Simulation summary

DFT-PBEsol run on Na3Li3Cl4I2 (P2/m) finished: lattice constant a = 6.931 Å, lattice constant b = 3.996 Å, lattice constant c = 9.692 Å, density = 3.003 g/cm³, mean distance to the nearest neighbour = 2.721 Å, β of the conventional cell = 90.39 °